{"compound": "bare TiO2(110) in the rutile structure", "system": "ordered monolayer of the sulfonic acid C10H5F17O3S (R-SO3H → RSO3* + H*, R = 1H,1H,2H,2H-perfluorodecyl, H* on a surface anion), 2.61 molecules/nm², 1 per cell", "method": "optB88-vdW on rev-vdW-DF2 geometries", "remark": "this kind of calculation missed its lab check; sensitive to the slab's thickness; such changes were mostly too negative", "change in work function on coating (the step in the vacuum level, with no band bending) [eV]": -0.14}
{"compound": "amorphous Al2O3/amorphous SiO2 heterostructure", "system": "Si atom (bonded to 3 O at 1.60 to 1.62 Å and 1 Si at 2.37 Å; 1.3 Å from the defect's centre; 4.1 Å into the amorphous SiO2 from the interface) at an O vacancy (charge 0; 3.1 Å into the amorphous SiO2 from the interface) in a stack", "method": "HSE06 ΔSCF", "remark": "atoms' shifts narrowly missed their lab check; one small model of the interface; the frozen core made Si's shifts 12% too large in test molecules", "core-level Si 2p binding-energy shift (relative to the mean line inside the amorphous SiO2 without the defect) [eV]": -0.67}
{"compound": "3-atom Ag nanocluster on W(110) with O occupying threefold hollows in a (2×1) superstructure at 50% of a monolayer", "system": "most stable flat-lying geometry", "method": "r2SCAN+rVV10", "shortest Ag-Ag distance within the cluster [Å]": 2.78, "shortest distance to a surface W atom [Å]": 2.79, "net Bader charge on the cluster [e]": -0.14, "net Hirshfeld spin moment on the cluster [μB]": 0.0, "adhesion energy against the free cluster frozen in this shape (positive if bound) [eV]": 5.47}
{"compound": "oxidation of the Si–Ge bond in SiH(GeH3)(OH)-GeH3 (a cluster model of SiGe) by aqueous H2O2 in the presence of NH3", "system": "1 mol dm⁻³ preassociated etchant, 3 further water molecules treated explicitly, oxidation in more than one elementary step", "method": "LC-ωPBE-D3(BJ)/SMD//B3LYP-D4", "remark": "this method missed its lab check", "Gibbs energy of the reactant complex relative to the separated reactants (25 °C) [kJ/mol]": 18.2, "Gibbs energy of the first transition state relative to the separated reactants (Si-O forms and H transfer, 25 °C) [kJ/mol]": 38.7, "Gibbs energy of the intermediate relative to the separated reactants (adduct, 25 °C) [kJ/mol]": 35.1, "Gibbs energy of the second transition state relative to the separated reactants (Ge-O forms, Si-Ge breaks, O-O breaks and H transfer, 25 °C) [kJ/mol]": 67.6, "Gibbs energy of the product complex relative to the separated reactants (25 °C) [kJ/mol]": -428.6}
{"compound": "α-cristobalite SiO2(101) with 4.9 single silanols per nm²", "system": "reaction O-SiH(NMe2)2* + NH3 → O-SiH(NH2)(NMe2)* + HNMe2 (co-reactant's ligand exchange; following O-H* + SiH(NMe2)3 → O-SiH(NMe2)2* + HNMe2; the grafted Si is bonded to one O of the surface), 1.63 nm² cell", "method": "rev-vdW-DF2//r2SCAN+rVV10", "remark": "r2SCAN+rVV10 missed its lab check on barriers; a higher saddle may lie on the way; the saddle covers only a later part of the step; the saddle covers only part of the step; the saddle may be that of another motion", "reverse barrier (from the adsorbed products) [eV]": 0.54}
{"compound": "wurtzite GaN with Mg on 12.5% of the cation sites and W on 4.17% of the cation sites", "system": "stress-free, one quasi-random Ga40Mg6W2N48 cell, single domain", "method": "r2SCAN+rVV10", "remark": "not checked against measurements", "elastic constant C11 [GPa]": 321, "elastic constant C12 [GPa]": 129, "elastic constant C13 [GPa]": 98, "elastic constant C33 [GPa]": 326, "elastic constant C44 [GPa]": 86}
{"compound": "rock-salt MgO", "system": "complex of a Na-on-Mg substitution and a Li-on-Mg substitution, most stable geometry for each charge state", "method": "hybrid DFT (HSE06)", "remark": "not checked against measurements", "relaxation volume (charge -1, Fermi level at the valence band top) [Å³]": 6.3, "relaxation volume (charge -1, Fermi level at the conduction band bottom) [Å³]": -4.1}
{"compound": "Si–O bond cleavage in the silicon oxynitride cluster model Si(NH2)3-OSiH3 by H2F3⁻ in aqueous solution", "system": "3 additional explicit water molecules, 1 M etchant, associative mechanism", "method": "r2SCAN-D4/SMD//B3LYP-D4", "remark": "this method missed its lab check; the change with temperature is unreliable; probably overstates the barrier, as another protonated group would leave first", "log10 of the Eyring rate per bond in s⁻¹ (80 °C, 1 mol/L of etchant)": 0.2}